Relaxed structures from a DFT study of an N vacancy near the interface of SiO2 on the polar faces of GaN

They can include metastable forms and reference structures, such as a clean host or a free molecule. Learned potentials proposed many of the starting structures, and made any amorphous part.

A reaction's end (Ga79H7N74O73Si33, charge +2), relaxed in r2SCAN:
266
Lattice="11.4786 0 0 -0.4415 11.4701 0 0.483 -0.349 25.1699" pbc="T T T"
N 2.273 8.874 0.419
N 8.407 7.231 0.467
N 3.174 5.703 0.645
N 9.348 4.218 0.658
N 6.252 4.797 0.731
N 0.116 6.481 0.655
N 4.514 11.304 0.716
N 1.825 0.483 0.826
N 0.965 3.478 0.824
N 10.664 9.584 0.793
N 7.696 10.406 0.827
N 10.271 1.228 0.869
N 7.178 1.926 0.897
N 4.058 2.771 0.956
Ga 1.877 7.061 1.241
Ga 3.923 9.56 1.196
Ga 11.092 4.753 1.344
Ga 7.981 5.418 1.275
Ga 4.995 6.161 1.277
Ga 10.313 7.744 1.254
Ga 0.976 10.119 1.316
Ga 3.601 0.989 1.423
Ga 8.947 2.468 1.433
Ga 2.703 4.015 1.438
Ga 7.46 8.637 1.417
Ga 6.729 0.155 1.46
Ga 0.512 1.729 1.497
Ga 9.449 10.949 1.489
Ga 5.834 3.149 1.561
N 4.09 9.327 3.14
N 8.037 5.509 3.235
N 4.974 6.267 3.223
N 1.883 7.055 3.209
N 10.235 7.786 3.215
N 11.121 4.739 3.292
N 7.185 8.552 3.269
N 1 10.084 3.262
N 6.736 0.137 3.377
N 3.632 0.914 3.362
N 0.551 1.692 3.407
N 8.925 2.456 3.375
N 5.835 3.193 3.45
N 2.737 3.993 3.357
N 9.397 10.861 3.398
Ga 3.203 5.783 3.928
Ga 0.11 6.526 3.905
Ga 5.387 8.045 3.892
Ga 2.326 8.821 3.91
Ga 1.868 0.391 3.993
Ga 10.263 1.192 4.039
Ga 7.175 1.927 4.043
Ga 4.047 2.703 4.039
Ga 0.972 3.489 4.003
Ga 9.36 4.251 3.97
Ga 6.289 5.009 3.972
Ga 8.508 7.247 3.957
Ga 10.724 9.556 3.954
Ga 7.626 10.352 4.013
Ga 4.516 11.104 3.972
N 1.872 0.387 5.925
N 0.98 3.471 5.921
N 9.356 4.253 5.905
N 6.288 5.014 5.907
N 3.222 5.773 5.865
N 0.116 6.53 5.858
N 8.494 7.283 5.89
N 5.413 8.057 5.85
N 2.343 8.837 5.858
N 10.734 9.563 5.889
N 7.624 10.33 5.935
N 4.527 11.095 5.914
N 10.268 1.171 5.968
N 7.159 1.926 5.957
N 4.058 2.704 5.965
Ga 11.134 4.739 6.541
Ga 1.9 7.046 6.499
Ga 10.263 7.798 6.546
Ga 6.737 0.137 6.588
Ga 3.631 0.899 6.574
Ga 0.577 1.683 6.586
Ga 8.926 2.462 6.558
Ga 5.841 3.229 6.574
Ga 2.732 4.008 6.569
Ga 8.037 5.512 6.6
Ga 4.971 6.281 6.573
Ga 7.171 8.549 6.576
Ga 4.101 9.314 6.572
Ga 1.005 10.083 6.585
Ga 9.408 10.827 6.567
N 1.924 7.048 8.417
N 6.754 0.139 8.529
N 3.636 0.901 8.512
N 0.599 1.671 8.528
N 8.914 2.456 8.472
N 5.836 3.232 8.507
N 2.708 4.015 8.498
N 11.133 4.717 8.472
N 8.024 5.509 8.549
N 4.982 6.276 8.525
N 10.256 7.799 8.485
N 7.188 8.555 8.527
N 4.122 9.314 8.532
N 1.011 10.09 8.549
N 9.43 10.811 8.499
Ga 10.261 1.175 9.034
Ga 0.156 6.522 9.005
Ga 7.156 1.951 9.148
Ga 4.04 2.731 9.078
Ga 9.366 4.223 9.143
Ga 4.536 11.129 9.143
Ga 1.9 0.397 9.246
Ga 0.968 3.461 9.204
Ga 3.207 5.776 9.185
Ga 8.506 7.282 9.205
Ga 5.452 8.028 9.217
Ga 2.332 8.794 9.15
Ga 10.743 9.541 9.223
Ga 7.668 10.34 9.176
Ga 6.256 4.987 9.252
N 10.229 1.184 10.902
N 0.226 6.523 10.863
N 3.984 2.759 10.957
N 7.123 1.956 11.089
N 9.354 4.207 11.074
N 3.226 5.766 11.102
N 2.373 8.798 11.092
N 7.739 10.364 11.114
N 4.534 11.148 11.118
N 0.898 3.429 11.217
N 8.509 7.266 11.172
N 5.483 8.051 11.229
N 1.928 0.406 11.287
N 6.216 4.955 11.254
N 10.79 9.485 11.253
Ga 4.126 9.339 11.505
Ga 11.106 4.844 11.611
Ga 6.801 0.158 11.71
Ga 0.429 1.569 11.73
Ga 8.92 2.417 11.681
Ga 5.717 3.118 11.741
Ga 10.349 7.59 11.681
Ga 9.537 10.907 11.688
Ga 3.748 1.048 11.758
Ga 2.716 4.001 11.806
Ga 8.016 5.449 11.782
Ga 1.893 6.998 11.793
Ga 7.275 8.614 11.888
Ga 1.096 10.034 11.927
Ga 4.914 6.264 11.965
O 10.632 6.051 13.05
O 10.991 0.345 13.184
O 4.888 2.036 13.214
H 2.737 3.943 13.331
H 1.678 6.927 13.3
O 6.676 -0.169 13.449
O 8.952 1.99 13.441
O 8.19 5.307 13.57
O 7.446 8.93 13.675
O 1.484 9.769 13.668
O 4.828 6.351 13.788
Si 9.618 5.578 14.246
Si 9.85 0.934 14.26
Si 7.117 10.348 14.399
O 8.544 11.109 14.74
Si 4.98 2.415 14.821
O 6.082 3.628 14.871
O 3.194 8.069 14.879
Si 2.421 9.489 14.933
O 3.591 10.629 14.929
O 10.163 4.245 14.952
Si 3.961 6.666 15.117
O 2.849 5.483 15.341
O 9.655 6.825 15.279
O 3.536 2.907 15.353
O 10.604 1.681 15.477
O 5.458 1.185 15.746
O 1.006 3.505 15.687
O 6.152 10.226 15.708
Si 10.918 3.21 15.935
Si 2.517 4.019 15.944
O 7.402 5.841 16.046
Si 4.78 11.059 15.95
Si 6.801 4.312 16.157
O 1.596 9.56 16.311
Si 8.553 6.947 16.439
O 4.819 6.798 16.53
O 7.926 3.293 16.704
O 8.226 8.526 16.66
O 10.558 9.852 16.868
O 5.646 4.447 17.296
O 10.375 3.365 17.473
O 2.635 4.104 17.537
Si 0.554 9.572 17.512
Si 9.071 9.647 17.485
O 4.28 10.743 17.46
O 8.167 10.976 17.68
Si 5.301 5.943 17.84
O 9.152 6.484 17.876
Si 8.846 3.208 18.041
O 0.6 8.147 18.313
O 0.969 10.76 18.557
O 6.627 6.437 18.692
O 8.597 1.827 18.83
Si 2.799 4.857 18.933
O 4.099 5.831 18.915
Si 4.916 -0.201 18.969
Si 8.046 0.321 18.977
Si 8.159 5.971 19.046
O 9.42 9.194 19.018
O 6.453 0.258 19.138
O 8.382 4.366 19.095
O 4.01 1.133 19.181
O 1.517 5.787 19.275
Si 1.052 7.295 19.612
O 3.007 3.646 19.975
O 4.074 10.056 20.009
Si 1.243 -0.144 20.067
Si 3.181 2.067 20.215
O 1.69 1.402 20.259
O 2.301 8.054 20.315
O 8.188 11.095 20.337
Si 9.47 10.123 20.351
O 8.603 6.619 20.47
O 10.747 11.097 20.508
O 11.263 7.141 20.649
Si 2.925 9.401 20.955
O 1.743 10.495 21.094
Si 9.796 7.392 21.244
O 9.495 8.965 21.479
O 4.061 2.057 21.582
O 5.26 -0.178 22.475
O 3.338 8.972 22.51
Si 4.791 1.332 22.788
H 6.736 6.035 22.826
O 9.674 6.792 22.803
O 5.069 4.584 23.47
O 11.012 4.615 23.488
O 2.335 4.946 23.463
O 6.926 6.713 23.499
O 1.18 7.608 23.46
O 5.995 2.107 23.569
O 9.686 2.258 23.593
O 8.286 4.454 23.588
O 1.059 1.188 23.69
O 4.22 6.896 23.731
Si 2.29 8.713 23.748
O 7.659 -0.314 23.771
O 8.218 8.677 23.783
O 9.837 10.698 23.788
O 3.616 1.056 23.922
Ga 0.788 5.858 23.859
Si 8.598 7.145 23.914
O 1.593 10.188 23.857
Ga 6.61 3.777 24.023
Si 9.739 3.804 24.003
Si 3.763 5.317 24.022
Ga 5.497 10.667 24.002
Ga 10.797 0.939 24.064
Si 2.243 0.278 24.231
Si 8.392 10.206 24.221
Si 5.587 7.259 24.498
O 5.658 8.84 24.724
H 11.112 9.359 24.946
H 7.622 1.511 25.044
H 1.469 3.065 24.971
H 4.598 2.377 25.111

A reaction's end (Ga79H7N74O73Si33, charge +2), relaxed in r2SCAN:
266
Lattice="11.4786 0 0 -0.4415 11.4701 0 0.483 -0.349 25.1699" pbc="T T T"
N 8.507 7.127 0.395
N 2.288 8.89 0.387
N 3.4 5.926 0.635
N 9.509 4.176 0.701
N 6.356 4.892 0.658
N 0.217 6.508 0.696
N 1.947 0.523 0.792
N 10.375 1.191 0.831
N 7.251 1.919 0.838
N 1.113 3.53 0.788
N 10.704 9.588 0.788
N 7.705 10.428 0.814
N 4.591 11.16 0.761
N 4.171 2.765 0.875
H 5.726 7.818 1.03
Ga 10.334 7.746 1.225
Ga 7.334 8.549 1.223
Ga 2.872 4.094 1.336
Ga 8.125 5.402 1.318
Ga 1.954 7.124 1.274
Ga 3.898 9.559 1.259
Ga 1.007 10.164 1.296
Ga 6.718 0.133 1.43
Ga 3.749 0.94 1.386
Ga 9.035 2.412 1.414
Ga 11.239 4.777 1.38
Ga 5.135 6.186 1.406
Ga 0.621 1.752 1.452
Ga 5.943 3.178 1.48
Ga 9.461 10.92 1.457
N 8.125 5.5 3.249
N 1.953 7.073 3.23
N 10.303 7.791 3.204
N 7.266 8.555 3.2
N 4.128 9.305 3.199
N 1.066 10.105 3.246
N 3.707 0.943 3.349
N 2.839 4.033 3.281
N 11.213 4.75 3.309
N 5.072 6.267 3.303
N 6.809 0.149 3.368
N 0.627 1.716 3.369
N 9.005 2.453 3.35
N 5.93 3.215 3.383
N 9.463 10.872 3.374
Ga 3.275 5.805 3.937
Ga 0.174 6.55 3.905
Ga 8.565 7.284 3.927
Ga 5.492 8.076 3.903
Ga 2.38 8.837 3.939
Ga 10.782 9.568 3.929
Ga 4.586 11.113 3.945
Ga 1.945 0.416 3.965
Ga 10.343 1.191 4.014
Ga 7.249 1.925 4.015
Ga 4.138 2.727 3.986
Ga 1.078 3.502 3.971
Ga 9.449 4.241 3.968
Ga 6.386 4.998 3.999
Ga 7.691 10.336 3.962
N 1.934 0.406 5.907
N 7.231 1.941 5.939
N 4.138 2.727 5.926
N 1.06 3.485 5.901
N 9.426 4.255 5.904
N 6.364 5.018 5.922
N 3.286 5.793 5.869
N 0.178 6.546 5.859
N 8.555 7.29 5.878
N 5.485 8.073 5.863
N 2.395 8.851 5.88
N 10.791 9.577 5.876
N 7.69 10.335 5.909
N 4.592 11.107 5.9
N 10.338 1.184 5.952
Ga 3.701 0.919 6.534
Ga 2.813 4.023 6.543
Ga 11.203 4.754 6.522
Ga 1.956 7.06 6.506
Ga 10.319 7.811 6.535
Ga 6.806 0.144 6.559
Ga 0.64 1.698 6.57
Ga 8.995 2.464 6.557
Ga 5.915 3.234 6.569
Ga 8.114 5.524 6.602
Ga 5.043 6.297 6.566
Ga 7.242 8.564 6.574
Ga 4.164 9.33 6.563
Ga 1.058 10.102 6.57
Ga 9.463 10.841 6.552
N 1.972 7.061 8.428
N 6.815 0.151 8.509
N 3.696 0.922 8.479
N 0.654 1.692 8.532
N 8.978 2.457 8.483
N 5.901 3.243 8.505
N 2.784 4.037 8.471
N 11.182 4.741 8.459
N 5.045 6.292 8.521
N 10.306 7.813 8.478
N 7.247 8.568 8.53
N 4.176 9.326 8.527
N 1.062 10.104 8.536
N 9.479 10.833 8.498
N 8.087 5.517 8.561
Ga 0.201 6.544 9.014
Ga 10.317 1.179 9.06
Ga 7.213 1.952 9.149
Ga 4.102 2.745 9.057
Ga 1.039 3.511 9.145
Ga 2.386 8.812 9.143
Ga 4.595 11.146 9.112
Ga 1.971 0.401 9.199
Ga 9.424 4.225 9.153
Ga 3.271 5.798 9.173
Ga 8.559 7.297 9.21
Ga 5.508 8.044 9.216
Ga 10.789 9.558 9.209
Ga 7.716 10.352 9.182
Ga 6.31 5.002 9.251
N 4.034 2.777 10.936
N 0.256 6.54 10.883
N 10.315 1.184 10.965
N 7.171 1.955 11.095
N 9.402 4.197 11.095
N 3.277 5.798 11.088
N 2.417 8.822 11.089
N 7.769 10.375 11.123
N 4.573 11.172 11.076
N 0.975 3.505 11.153
N 8.548 7.279 11.189
N 5.522 8.067 11.234
N 10.824 9.492 11.209
N 1.983 0.417 11.282
N 6.249 4.975 11.266
Ga 0.563 1.673 11.518
Ga 4.173 9.37 11.49
Ga 11.142 4.867 11.627
Ga 6.83 0.159 11.728
Ga 3.805 1.064 11.74
Ga 8.966 2.404 11.725
Ga 5.765 3.13 11.722
Ga 10.385 7.62 11.677
Ga 9.558 10.88 11.742
Ga 2.787 4.038 11.778
Ga 8.056 5.457 11.781
Ga 1.939 7.021 11.79
Ga 7.302 8.63 11.912
Ga 1.105 10.036 11.907
Ga 4.942 6.296 11.99
O 10.661 6.009 13.105
O 4.89 2.021 13.194
H 2.78 3.962 13.3
H 1.74 6.911 13.296
O 10.715 -0.013 13.352
O 6.083 11.173 13.427
O 8.856 1.872 13.453
O 8.185 5.304 13.571
O 1.385 9.641 13.642
O 7.417 8.915 13.718
O 4.729 6.441 13.814
Si 9.684 0.793 14.332
Si 9.607 5.541 14.272
Si 6.95 10.289 14.458
Si 4.918 2.376 14.805
O 6.017 3.586 14.907
O 3.42 10.624 14.921
O 10.077 4.185 15.001
Si 2.274 9.459 14.954
O 8.244 11.148 14.984
O 3.046 8.042 15.084
Si 3.864 6.644 15.17
O 3.456 2.849 15.307
O 2.776 5.423 15.329
O 9.6 6.767 15.339
O 10.517 1.596 15.476
O 5.377 1.135 15.725
O 0.925 3.43 15.696
O 5.919 10.114 15.723
Si 10.835 3.114 15.943
Si 2.441 3.955 15.923
Si 4.601 11.03 15.956
O 7.345 5.736 16.088
Si 6.727 4.222 16.217
O 1.388 9.676 16.284
Si 8.473 6.858 16.478
O 4.737 6.694 16.589
O 8.075 8.428 16.699
O 7.831 3.175 16.768
O 10.343 9.854 16.889
O 5.577 4.35 17.358
O 10.296 3.236 17.499
O 2.594 4.026 17.513
Si 0.364 9.629 17.491
Si 8.88 9.578 17.505
O 4.045 10.819 17.471
O 7.945 10.88 17.757
Si 5.206 5.838 17.907
O 9.062 6.424 17.929
Si 8.776 3.113 18.086
O 0.459 8.197 18.262
O 0.706 10.825 18.558
O 6.543 6.323 18.765
O 8.502 1.729 18.915
Si 2.633 4.813 18.901
Si 4.667 -0.15 18.99
Si 7.819 0.282 18.976
O 3.987 5.713 18.965
O 6.241 0.255 19.119
O 8.335 4.277 19.139
O 1.345 5.787 19.099
Si 8.088 5.885 19.109
O 9.217 9.155 19.059
O 3.809 1.19 19.286
Si 0.934 7.29 19.511
O 2.63 3.628 19.989
O 3.842 10.085 20.006
Si 1.003 -0.193 20.107
O 2.245 7.953 20.191
Si 2.949 2.095 20.337
O 1.511 1.307 20.429
Si 9.26 10.039 20.401
O 7.827 10.938 20.445
O 8.592 6.516 20.522
O 10.459 11.104 20.518
O 11.185 7.229 20.598
Si 2.726 9.311 20.908
O 1.43 10.281 21.042
Si 9.745 7.356 21.286
O 9.265 8.906 21.542
O 3.823 2.251 21.696
O 5.532 0.323 21.762
O 6.108 8.819 21.926
Ga 6.411 10.63 21.916
O 3.18 8.896 22.444
Si 4.885 1.487 22.645
O 9.837 6.838 22.849
O 7.218 6.49 23.169
Si 6.323 7.875 23.191
O 6.038 2.363 23.423
O 5.04 4.813 23.352
O 2.648 5.888 23.436
O 7.671 -0.299 23.451
O 9.889 2.26 23.58
O 11.334 4.587 23.571
O 0.894 7.852 23.552
O 1.154 1.202 23.698
O 8.653 4.617 23.704
Si 2.191 8.771 23.745
O 3.86 0.841 23.785
Si 8.692 6.313 23.838
O 1.588 10.263 23.839
O 9.719 10.556 23.802
Ga 6.55 4.057 23.929
Ga 0.887 6.06 23.907
Ga 10.877 0.785 24.044
Si 4.109 5.896 24.04
O 4.96 7.357 23.956
Si 10.071 3.755 24.092
O 7.444 8.68 24.124
Si 2.392 0.314 24.2
Si 8.202 10.175 24.224
H 1.542 3.108 24.938
H 11.138 9.318 24.938
H 7.668 1.522 24.985
H 4.736 2.35 25.031

A reaction's end (Ga79H7N74O73Si33, charge +2), relaxed in r2SCAN:
266
Lattice="11.4786 0 0 -0.4415 11.4701 0 0.483 -0.349 25.1699" pbc="T T T"
N 8.484 7.109 0.409
N 2.346 8.843 0.389
N 4.61 11.063 0.534
N 9.492 4.158 0.718
N 6.325 4.911 0.682
N 3.367 5.85 0.712
N 0.182 6.512 0.711
N 1.915 0.489 0.788
N 10.327 1.148 0.85
N 1.096 3.496 0.809
N 10.737 9.568 0.793
N 7.235 1.921 0.875
N 4.18 2.724 0.948
N 7.706 10.296 0.861
Ga 10.281 7.739 1.249
Ga 4.11 9.31 1.232
Ga 8.105 5.396 1.331
Ga 1.932 7.089 1.296
Ga 7.107 8.442 1.318
Ga 1.055 10.108 1.306
Ga 6.775 0.105 1.4
Ga 3.725 0.892 1.368
Ga 9.027 2.402 1.448
Ga 2.859 4.049 1.399
Ga 11.224 4.764 1.386
Ga 5.151 6.34 1.407
Ga 0.58 1.718 1.465
Ga 5.935 3.203 1.517
Ga 9.459 10.856 1.486
N 1.938 7.052 3.249
N 10.28 7.77 3.222
N 4.13 9.309 3.205
N 1.056 10.075 3.248
N 6.776 0.119 3.33
N 3.712 0.888 3.311
N 2.816 3.994 3.326
N 11.198 4.729 3.316
N 8.106 5.479 3.264
N 5.046 6.258 3.33
N 7.235 8.521 3.283
N 0.612 1.685 3.377
N 8.992 2.43 3.375
N 5.915 3.2 3.414
N 9.447 10.842 3.396
Ga 0.156 6.528 3.922
Ga 2.376 8.82 3.942
Ga 10.771 9.539 3.946
Ga 1.934 0.382 3.963
Ga 10.327 1.161 4.03
Ga 7.228 1.9 4.016
Ga 4.123 2.691 3.995
Ga 1.052 3.475 3.991
Ga 9.431 4.225 3.982
Ga 6.361 4.991 4.013
Ga 3.261 5.776 3.957
Ga 8.548 7.258 3.958
Ga 5.465 8.05 3.961
Ga 7.669 10.305 3.974
Ga 4.575 11.08 3.974
N 1.921 0.379 5.902
N 7.205 1.91 5.938
N 4.11 2.69 5.933
N 1.034 3.457 5.913
N 9.408 4.236 5.914
N 6.34 4.996 5.938
N 3.263 5.761 5.89
N 0.158 6.519 5.875
N 8.538 7.267 5.905
N 5.456 8.048 5.907
N 2.38 8.827 5.886
N 10.778 9.55 5.887
N 7.664 10.317 5.917
N 4.573 11.084 5.915
N 10.319 1.157 5.961
Ga 11.185 4.725 6.545
Ga 1.937 7.034 6.519
Ga 6.786 0.122 6.579
Ga 3.677 0.891 6.56
Ga 0.625 1.67 6.577
Ga 8.971 2.443 6.553
Ga 5.888 3.208 6.572
Ga 2.782 3.991 6.566
Ga 8.09 5.499 6.616
Ga 5.015 6.266 6.593
Ga 10.303 7.786 6.553
Ga 7.222 8.542 6.589
Ga 4.139 9.307 6.59
Ga 1.042 10.079 6.585
Ga 9.444 10.813 6.556
N 1.952 7.037 8.438
N 6.788 0.128 8.523
N 3.665 0.893 8.5
N 0.632 1.661 8.524
N 8.946 2.443 8.471
N 5.868 3.219 8.507
N 2.743 4.003 8.497
N 11.166 4.706 8.48
N 5.014 6.264 8.543
N 10.289 7.788 8.495
N 7.223 8.547 8.541
N 4.15 9.306 8.547
N 9.459 10.802 8.495
N 8.058 5.496 8.568
N 1.04 10.084 8.551
Ga 10.294 1.163 9.032
Ga 0.183 6.511 9.024
Ga 7.187 1.936 9.145
Ga 4.072 2.718 9.074
Ga 4.567 11.123 9.135
Ga 1.931 0.387 9.242
Ga 1 3.452 9.204
Ga 9.399 4.208 9.153
Ga 3.239 5.764 9.194
Ga 8.538 7.273 9.215
Ga 5.484 8.019 9.224
Ga 2.359 8.787 9.158
Ga 10.769 9.533 9.222
Ga 7.698 10.332 9.182
Ga 6.285 4.976 9.262
N 10.252 1.174 10.906
N 0.239 6.511 10.888
N 4.002 2.749 10.951
N 7.14 1.945 11.086
N 9.372 4.195 11.09
N 3.243 5.759 11.111
N 2.394 8.791 11.101
N 7.757 10.357 11.124
N 4.55 11.145 11.104
N 0.917 3.424 11.221
N 8.527 7.257 11.184
N 5.501 8.042 11.235
N 10.805 9.476 11.247
N 1.945 0.395 11.296
N 6.224 4.951 11.273
Ga 4.149 9.338 11.499
Ga 11.119 4.836 11.637
Ga 6.814 0.149 11.712
Ga 0.451 1.565 11.716
Ga 8.935 2.402 11.683
Ga 5.734 3.108 11.734
Ga 10.363 7.586 11.694
Ga 9.553 10.895 11.698
Ga 3.767 1.038 11.753
Ga 2.737 3.991 11.8
Ga 8.028 5.441 11.788
Ga 1.913 6.991 11.805
Ga 7.288 8.604 11.895
Ga 1.105 10.02 11.924
Ga 4.919 6.269 11.992
O 10.625 6.039 13.088
O 10.941 0.295 13.209
O 4.895 2.011 13.203
H 2.766 3.928 13.322
H 1.705 6.921 13.312
O 8.91 1.95 13.438
O 6.179 11.246 13.439
O 8.164 5.316 13.581
O 7.426 8.901 13.69
O 1.43 9.711 13.669
O 4.746 6.457 13.813
Si 9.797 0.894 14.271
Si 9.588 5.57 14.27
Si 7.06 10.313 14.407
Si 4.939 2.385 14.809
O 8.466 11.095 14.777
O 6.01 3.623 14.893
O 3.529 10.598 14.929
O 10.104 4.223 14.974
Si 2.328 9.49 14.971
O 3.042 8.043 15.068
Si 3.871 6.657 15.163
O 3.469 2.84 15.305
O 2.795 5.428 15.297
O 9.597 6.796 15.332
O 10.54 1.648 15.492
O 5.417 1.157 15.738
O 0.943 3.462 15.673
O 6.074 10.183 15.704
Si 10.855 3.175 15.943
Si 2.463 3.964 15.894
Si 4.717 11.035 15.949
O 7.318 5.819 16.074
Si 6.732 4.287 16.188
O 1.453 9.721 16.306
Si 8.471 6.92 16.471
O 4.719 6.72 16.593
O 7.869 3.27 16.712
O 8.125 8.495 16.686
O 10.388 9.928 16.863
O 5.591 4.385 17.345
O 10.315 3.321 17.488
O 2.622 4.046 17.48
Si 0.388 9.636 17.482
Si 8.923 9.65 17.504
O 4.197 10.756 17.466
O 7.963 10.937 17.714
Si 5.198 5.862 17.904
O 9.044 6.47 17.923
Si 8.782 3.173 18.053
O 0.426 8.157 18.179
O 0.772 10.765 18.608
O 8.508 1.793 18.839
O 6.52 6.365 18.772
Si 2.629 4.814 18.873
Si 4.771 -0.175 18.976
Si 7.89 0.315 19.006
O 3.977 5.722 18.965
O 9.311 9.213 19.037
O 8.322 4.323 19.117
O 1.323 5.763 19.076
Si 8.072 5.925 19.097
O 6.296 0.305 19.192
O 3.837 1.139 19.19
Si 0.893 7.274 19.445
O 2.629 3.599 19.927
O 3.9 10.067 20.007
Si 1.073 -0.224 20.149
O 2.229 7.96 20.063
Si 3.019 2.074 20.237
Si 9.297 10.107 20.393
O 8.015 11.076 20.366
O 1.613 1.27 20.453
O 8.565 6.55 20.519
O 11.177 7.23 20.572
O 10.572 11.08 20.606
Si 2.743 9.272 20.819
O 1.502 10.25 21.095
Si 9.731 7.394 21.26
O 4.008 2.293 21.512
O 9.265 8.931 21.51
O 3.229 8.68 22.336
O 5.165 0.113 22.39
H 4.675 8.877 22.374
O 5.658 9.042 22.605
Si 4.762 1.632 22.742
O 9.808 6.854 22.834
O 7.167 6.42 23.207
O 6.052 2.366 23.448
O 4.953 4.707 23.4
Si 6.299 7.778 23.439
O 2.595 5.877 23.495
O 9.855 2.264 23.596
O 11.306 4.61 23.597
O 0.922 7.935 23.568
O 1.03 1.031 23.652
O 8.644 4.618 23.713
Si 2.293 8.738 23.746
O 2.105 10.333 23.741
Ga 5.519 10.78 23.745
O 7.696 -0.242 23.791
O 9.737 10.497 23.797
O 3.587 1.39 23.896
Ga 0.83 6.114 23.931
Si 8.696 6.314 23.853
Ga 6.542 4.076 23.964
O 7.601 8.611 23.985
Ga 10.775 0.756 24.059
Si 10.052 3.755 24.109
Si 4.033 5.764 24.137
O 4.932 7.202 24.112
Si 2.361 0.379 24.211
Si 8.267 10.101 24.283
H 11.151 9.283 24.943
H 7.697 1.546 25.021
H 1.553 3.105 24.957
H 4.697 2.372 25.103
